Q: What does HSE06 on r2SCAN+rVV10 geometries give for a rutile-type TiO2–SiO2 superlattice with (001) interfaces (3 and 1 cation planes in turn, stress-free, space group Amm2) (remark: not checked against measurements)?
A: The calculated electronic band gap is 3.3 eV.